Computed values

compound, symmetry, system, theory, mean separation ⟨d⟩ between platinum and its 12 closest neighbors [Å]
Fe2Co2PdPtNi2, Pmmm, "SL with (m, n) = (2, 2)", PBEsol, 2.561
AgPt, Pmmn, "SL with (m, n) = (2, 2)", PBE, 2.851